Simulation summary

Within GGA-PBEsol, Al<sub>3</sub>Ag(1 0 0) surface (space group Pmmn, no. 59) (thickness t = 5.8 Å) (remark: doubtful) is found to have an E<sub>vac</sub> − E<sub>F</sub> of 4.18 eV.
AlSc<sub>2</sub>Si<sub>2</sub> (space group P4/mbm, no. 127) was studied in TM, where its computed band gap E<sub>g</sub> equals 0.00 eV.
Within revM06, a neutral Si monovacancy (site 1 of 3) in SiGe (space group P6<sub>3</sub>mc, no. 186) (supercell of 36 atoms) (remark: doubtful: the moment doesn't fit the electron count, so bands are partly filled on this k-mesh) is found to have a computed highest occupied to lowest unoccupied eigenvalue gap of 0.000 eV, a total spin magnetic moment of the cell of 1 μB and a largest local spin magnetic moment μ<sub>spin</sub> of 0.243 μB.
Within r²SCAN, HgMgSe<sub>2</sub> (space group I-42d, no. 122) is found to have a unit-cell parameter a of 6.043 Å and a c-axis length of 12.19 Å.
Al<sub>2</sub>Ag<sub>2</sub>Sr(1 0 0) surface (space group I4/mmm, no. 139) (thickness t = 4.3 Å) was studied in SCAN+rVV10 (remark: doubtful: it includes the strain energy of another functional's geometry), where its γ<sub>surf</sub> equals 1.12 J/m^2.
Ca-site Hf in Sn<sub>6</sub>ScCa (space group P4/mmm, no. 123) (1 of 4 replaced) was studied in HSE, where its density of states within about 0.4 eV of the Fermi energy equals 0.431 states/eV per atom.
Within r²SCAN+D3(BJ), PtSn<sub>3</sub>S<sub>8</sub> (space group R-3m, no. 166) is found to have a unit-cell parameter a of 7.248 Å and a c-axis length of 17.68 Å.
Within r²SCAN+D3(BJ)-ATM, a sheet of As2O3 (space group P21) (1 layer) is found to have a formation enthalpy of -1.22 eV per atom.
Nb<sub>2</sub>Te<sub>3</sub>(1 0 0) surface (space group C2/m, no. 12) (thickness t = 12.4 Å) was studied in LDA, where its E<sub>vac</sub> − E<sub>F</sub> equals 4.76 eV.
Within PBEsol+DMFT, Al<sub>2</sub>CoHf (space group Cmcm, no. 63) is found to have a computed band gap E<sub>g</sub> of 0.00 eV.
Ti substituting for Ta in LaLu2TaO7 (space group Cmcm) (1 in 4) was studied in GGA-PBEsol, where its substitution energy equals 1.93 eV.
Sn-site Al in SnAg<sub>2</sub>Mg (space group P4/mmm, no. 123) (1 of 8 replaced) was studied in HSE12s, where its density of states within about 0.4 eV of the Fermi energy equals 0.261 states/eV per atom.
Within r²SCAN, Ni<sub>4</sub>Sr<sub>3</sub>Sb<sub>4</sub> (space group I-42m, no. 121) is found to have a density of states within about 0.4 eV of the Fermi energy of 0.619 states/eV per atom.
Within GGA-PBEsol, Mg-site Sn in ZnRhZrMg (space group F-43m, no. 216) (1 of 8 replaced) is found to have a substitution energy of -0.56 eV.
Zr<sub>2</sub>Si(10-10) surface (space group P-62m, no. 189) (thickness t = 6.3 Å) was studied in r²SCAN, where its computed band gap E<sub>g</sub> equals 0.00 eV. Experiment gives bulk Zr2Si (tetragonal, I4/mcm) a band gap of 0 eV (metallic, no gap).
A neutral Sc vacancy (site 3 of 3) in ScSbSeTe2 (space group P1) (30-atom cell, from the pure elements) was studied in PET-OMAD-S+D3(BJ) (machine-learned potential) (remark: doubtful: the cell, or its vacuum, may be too small for this result), where its E<sub>f</sub> equals 4.54 eV.
AlGa<sub>7</sub>P<sub>4</sub>As<sub>4</sub> (space group R3m, no. 160) was studied in r²SCAN, where its unit-cell parameter a equals 3.933 Å and its c-axis length equals 77.09 Å.
Ta substituting for Y (site 2 of 2) in Y3Pd12In (space group P4/mmm) (1 in 6) was studied in MACE-MPA-0 (machine-learned potential), where its substitution energy equals 1.17 eV.
Within GGA-PBEsol, S-site As (site 3 of 3) in PtHf<sub>2</sub>S<sub>6</sub> (space group P-3m1, no. 164) (1 of 24 replaced) (remark: doubtful: it includes the strain energy of another functional's geometry) is found to have a substitution energy of 2.64 eV.
The (110) surface of VWGe4 (space group C2/m) (6.1 Å film) was studied in r²SCAN, where its density of states within about 0.2 eV of the Fermi energy equals 0.486 states/eV per atom.
Within r²SCAN, Sn<sub>6</sub>Ge<sub>14</sub>As (space group P1, no. 1) (distant dopant pair) is found to have a density of states within about 0.4 eV of the Fermi energy of 0.198 states/eV per atom.
CuNi<sub>3</sub>Co<sub>3</sub>(0001) surface (space group P6<sub>3</sub>/m, no. 176) (thickness t = 10.0 Å) was studied in HSE (remark: doubtful: the cells may be in different spin or electronic states, so their differences needn't come from the stated change), where its density of states within about 0.2 eV of the Fermi energy equals 0.202 states/eV per atom, its spin polarisation in the vicinity of the Fermi level equals 13.18 % and its largest local spin magnetic moment μ<sub>spin</sub> equals 2.303 μB.
Cl substituting for O (4-fold site) in M-type GdTaO4 (space group C2/c) (1 in 16) was studied in GGA-PBEsol, where its total spin magnetic moment of the cell equals 27 μB and its largest local spin magnetic moment μ<sub>spin</sub> equals 6.769 μB.
CuY<sub>3</sub>Mg<sub>3</sub>Si<sub>2</sub> (space group P-62m, no. 189) was studied in HISS, where its density of states within about 0.4 eV of the Fermi energy equals 0.241 states/eV per atom.